crystal; space group; case; theory; dilatation ΔV/V [%]
KI; P6_3/mmc; under 3 GPa; PBE; -16.81
Ga3InSe2S2; P3m1; under 2 GPa; PBE+D3(BJ); -5.242
HgMgCl4; P-4m2; under 1 GPa; PBE+D3(BJ); -11.34
In6GeS; P-6m2; at 1 GPa; PBE; -3.493